Task: estimate the HSE result for the (110) surface plane of Rh₂ZnGe in P4/mmm (8.5 Å slab).
Answer: computed E_gap 0.00 eV

Q: What does HSE give for the point defect Zn_Cu× (site 2 of 3) in Ca₂Cu₄ZnGe₃ in P4̄m2 (pure-element reservoirs, 30-atom supercell) (remark: doubtful: it includes the strain energy of another functional's geometry)?
A: The formation enthalpy is -0.03 eV.